Within DFT (PBEsol), CoCu (No. 129) (remark: without LO-TO splitting) is found to have a highest Γ-point phonon frequency of 284 1/cm.
A substitutional Cd impurity at the Tl site in Tl2ZrBr6 (No. 12) (1 out of 8) was studied in ωB97X, where its calculated HOMO-LUMO energy gap ΔE_HL equals 5.282 eV, its total spin magnetic moment of the cell equals 1 μ_B and its largest on-site spin moment equals 0.414 μ_B.